| Formula | Symmetry | Case | Theory | Result |
|---|---|---|---|---|
| Na2CuNbO4 | P-6m2, No. 187 | - | MACE-MPA-0 (machine-learned potential) | lowest optical phonon at the zone centre (negative if imaginary) -54.08 cm⁻¹ |
| NaBiO2 | R-3m, No. 166 | - | SevenNet-0 (machine-learned potential) | lowest optical phonon at the zone centre (negative if imaginary) 30.26 cm⁻¹ |
| BAlN2 | P3m1, No. 156 | - | DFT (PBE) | lowest optical phonon at the zone centre (negative if imaginary) 160.6 cm⁻¹; mean electronic relative permittivity 4.833; long-wavelength refractive index (mean over directions) 2.198; birefringence (extraordinary less ordinary index) 0.004 |
| Pb2SeTe | R-3m, No. 166 | biaxial ε∥ = -1%, (0001) plane | DFT (PBEsol) | lowest optical phonon at the zone centre (negative if imaginary) 48.37 cm⁻¹ |
| MgTiO3 (magnesium titanium trioxide) | Pm-3m, No. 221 | pressurized to 8 GPa | r2SCAN meta-GGA | lowest optical phonon at the zone centre (negative if imaginary) -254.6 cm⁻¹ |
| HfS2 (hafnium(IV) sulfide) | P-3m1, No. 164 | constrained to the HfSe2 lattice | rev-vdW-DF2 | lowest optical phonon at the zone centre (negative if imaginary) 135.2 cm⁻¹ |
| WMoS4 | - | two-dimensional (2D) nanosheet, +2% in-plane uniaxial strain perpendicular to the shortest lattice vector | Stillinger-Weber (force field) | lowest optical phonon at the zone centre (negative if imaginary) 139.9 cm⁻¹ |
| PtCuAl4 | P4/mmm, No. 123 | - | EAM (force field) | lowest optical phonon at the zone centre (negative if imaginary) -83.94 cm⁻¹ |
| NiZnSn2 | P-3m1, No. 164 | - | DFT-LDA | lowest optical phonon at the zone centre (negative if imaginary) 137.6 cm⁻¹ |
| ZnCdO2 | P4/mmm, No. 123 | biaxial ε∥ = +3.6%, (100) plane | r2SCAN meta-GGA | lowest optical phonon at the zone centre (negative if imaginary) -175.3 cm⁻¹ |
| Hg8Se2Te3S3 | Pm, No. 6 | - | Stillinger-Weber (force field) | lowest optical phonon at the zone centre (negative if imaginary) 26.68 cm⁻¹ |
| Ga5PAs4 | I-4, No. 82 | - | PET-OMat-S (machine-learned potential) | lowest optical phonon at the zone centre (negative if imaginary) 86.36 cm⁻¹ |
| CsHClF | Ima2, No. 46 | -1.5% biaxial strain parallel to (010), zero out-of-plane strain | DFT (PBEsol) | lowest optical phonon at the zone centre (negative if imaginary) 36.36 cm⁻¹; mean electronic relative permittivity 2.420; long-wavelength refractive index (mean over directions) 1.556 |
| MgHgSeTe | R3m, No. 160 | - | MACE-MPA-0 (machine-learned potential) | lowest optical phonon at the zone centre (negative if imaginary) 38.47 cm⁻¹ |
| ScAlTe2H2 | Pmm2, No. 25 | - | SevenNet-l3i5 (machine-learned potential) | lowest optical phonon at the zone centre (negative if imaginary) -54.54 cm⁻¹ |
| antiperovskite Ca3PbO | - | pressurized to 3 GPa | DFT (PBEsol) | lowest optical phonon at the zone centre (negative if imaginary) 103.5 cm⁻¹ |